Calculated properties

triclinic C₁₀H₅Cl₂NO₂ in P1̄, #2, at a pressure of 2 GPa / mBJ (remark: doubtful) / hole effective mass (harmonic mean over directions): 5.385 m0
orthorhombic PbS₂Sn in Amm2, #38, -1% (001) biaxial strain / DFT (LDA) (remark: doubtful: the gap is so narrow that the bands may be inverted) / hole effective mass (harmonic mean over directions): 0.211 m0
rhombohedral O₂RbY in R3̄m, #166 / DFT-PBEsol (remark: doubtful) / hole effective mass (harmonic mean over directions): 1.027 m0
spinel-type Li₂MoO₄ / hybrid DFT (HSE06) (remark: doubtful) / hole effective mass (harmonic mean over directions): 1.819 m0
tetragonal CSe₂ in P4₂/mnm, #136, at a pressure of 4 GPa / r2SCAN+D3(BJ) (remark: doubtful) / hole effective mass (harmonic mean over directions): 0.494 m0
C18H14N2S4 in P21/c, +1% biaxial strain in the (100) plane / rVV10 (remark: doubtful) / hole effective mass (harmonic mean over directions): 4.705 m0
C4H8N2S2 in C2/c, at 2 GPa / PBEsol+D3(BJ) / hole effective mass (harmonic mean over directions): 2.272 m0
monoclinic AlBi₂ClS₄ in C2/m, #12 / DFT (r2SCAN) / hole effective mass (harmonic mean over directions): 0.695 m0 / G_VRH: 20.91 GPa / VRH Young's modulus: 51.40 GPa / Poisson's ratio (Voigt–Reuss–Hill average): 0.229 / aggregate compressional wave velocity V_P: 3.327 km/s
RbAsS3 in Immm, on the lattice of CsAsS3 / mBJ / hole effective mass (harmonic mean over directions): 2.040 m0
Sr4PbSe5 in I4/mmm, on the lattice of Sr4PbS5 / LAK / hole effective mass (harmonic mean over directions): 0.211 m0
In2Ga2Te3Se3 in Cm / PBEsol+D3 (remark: doubtful: the gap is so narrow that the bands may be inverted) / hole effective mass (harmonic mean over directions): 0.420 m0
orthorhombic CH₄N₂Te in P2₁2₁2, #18, at a pressure of 0.5 GPa / r2SCAN+rVV10 / hole effective mass (harmonic mean over directions): 0.803 m0
trigonal AgAuF₆ in P312, #149 / DFT-PBEsol (remark: doubtful) / hole effective mass (harmonic mean over directions): 1.072 m0
tetragonal AgAsF₄ in P4/mmm, #123 / DFT (r2SCAN) (remark: doubtful) / hole effective mass (harmonic mean over directions): 6.553 m0
rhombohedral Al₂N₅Sc₂Y in R3m, #160 / DFT (r2SCAN) / hole effective mass (harmonic mean over directions): 0.448 m0
trigonal CdMg₅SSe₅ in P3m1, #156 / DFT-PBEsol / hole effective mass (harmonic mean over directions): 0.537 m0